amorphous In-Ga-Zn oxide (In:Ga:Zn = 2:3:1), In atom (with a share of the trapped electrons; neighbours O at 2.16, 2.21 and 2.33 Å; H at 1.91 Å; nearest metal Ga at 2.55 Å; 1.74 Å from the defect) at an O vacancy holding one H (charge -1; as H on metal; the missing O was bonded to 2 In, 1 Ga and 1 Zn; nearest metals In at 1.7 Å, Zn at 2.2 Å, Ga at 2.3 Å, In at 3.1 Å and Ga at 3.4 Å) by DFT-r2SCAN (remark: such values missed their lab check, which had only other elements; a learned potential made the glass; it may ionize in a larger cell; metals trap two of the electrons, and in HSE06 such forms are almost never as stable as charge +1) -> ¹¹⁵In C_Q 175 MHz, quadrupolar asymmetry 0.39
the second transition state in the aqueous cleavage of the Si-O bond of SiF3-OSiF3 (a cluster model of SiO2) by H3PO4, 3 further explicit waters, etchant at 1 mol/L, associative path; at this point: Si-O forms by ωB97M-V/SMD//B3LYP-D4 -> Wiberg index of the scissile Si–O bond to the leaving group 0.56, intrinsic atomic orbital (IAO) charge on the Si center 2.02 e, intrinsic atomic orbital (IAO) charge of the departing oxygen -1.03 e, Wiberg index of the developing Si···O bond 0.05
aqueous cleavage of the Ti-N bond of Ti(OOH)(OH)2-NHTi(OH)3 (a cluster model of titanium nitride in peroxide) by HCl, reactants plus 3 explicit H2O, preformed etchant complex conc. 1 M, incoming group attaches to the metal first by ωB97M-V/SMD//B3LYP-D4 (remark: this method missed its lab check; rough, as its top isn't a saddle; the metal has fewer neighbors than in many solids, so may react far more easily than its film; the metal may hold too few waters; ωB97M-V's barriers on metals are below measured ones; forms with a further bridge, which can be much lower, were left out) -> ΔG‡ at 25 °C (maximum rise in G from the reactants or any prior minimum) 60.9 kJ mol⁻¹, log10 of the reaction rate per bond in 1/s from the Eyring equation at 25 °C with the preassociated etchant complex at 1 M 2.1
reaction MoO2(acac)2* + O* → MoO2(CH3C(O)CC(CH3)O)(acac)* + OH* on Mo(110) precovered with 9.1 O per nm², 1.75 nm² cell, acac: acetylacetonate by RPBE//rev-vdW-DF2 -> activation barrier with respect to the separately adsorbed reactants 1.79 eV